Computed values

| crystal | case | theory | remark | result |
|---|---|---|---|---|
| a-SiO<sub>2</sub> (4.1 OH/nm²) | reaction Ru(tmm)(CO)3 → Ru(tmm)(CO)2* + CO (Ru(tmm)(CO)3 = tricarbonyl(trimethylenemethane)ruthenium) at a full inhibitor layer of methanesulfonic acid (bound by MeSO3H + OH* → CH3SO3* + H2O; 3.4 per nm²), less one molecule per cell,, 1.45 nm² surface unit cell, gas-phase pressure of 10 Pa | transition-state theory on ωB97M-V//r2SCAN+rVV10 | not checked against measurements; a product has no bond to the surface, and might desorb; one patch of a glass that a learned potential made; the slab has a lower form; with estimated vibrations | log10(k<sub>rev</sub>/s⁻¹) at 250 °C 10.8; activation energy from the local Arrhenius slope for gaseous product desorption at 250 °C 0.29 eV; log10[k<sub>des</sub>(product) (s⁻¹)] at 250 °C 12.4 |
| a-Al<sub>2</sub>O<sub>3</sub> (7.2 OH/nm²) | reaction O-H* + Ru(EtCp)2 → O-Ru(EtCp)* + EtCpH (Ru(EtCp)2 = bis(ethylcyclopentadienyl)ruthenium), 1.11 nm² surface unit cell, gas-phase pressure of 10 Pa | transition-state theory on optB88-vdW//r2SCAN+rVV10 | r2SCAN+rVV10 missed its lab check on sticking probabilities; one patch of a glass that a learned potential made; the slab has a lower form | log10(k<sub>rev</sub>/s⁻¹) at 250 °C 8.7; log10 of the reactive sticking coefficient at 250 °C -12.2 |
| bare W(110) | reaction Mo(NMe2)4 → C8H23MoN4* + H* (by C-H scission; Mo(NMe2)4 = tetrakis(dimethylamido)molybdenum) at a full inhibitor layer of acetylacetone (enol) (bound by Hacac → C5H7O2* + ½ H2; 2.7 per nm²), 1.48 nm² cell, gas at 10 Pa | transition-state theory on rev-vdW-DF2//r2SCAN+rVV10 | not checked against measurements; a product has no bond to the surface, and might desorb; with estimated vibrations | log10(k<sub>rev</sub>/s⁻¹) at 250 °C 0.5 |
| clean Mo(110) surface | reaction MoO2Cl2 → MoOCl2* + O* at a full inhibitor layer of HCOOH (bound by HCOOH → CHO2* + ½ H2; 7.2 per nm²), 1.54 nm² surface unit cell, gas-phase pressure of 10 Pa | transition-state theory on rev-vdW-DF2//r2SCAN+rVV10 | not checked against measurements; from a constrained structure, not a true saddle; with estimated vibrations | log10(k<sub>rev</sub>/s⁻¹) at 400 °C 10.4 |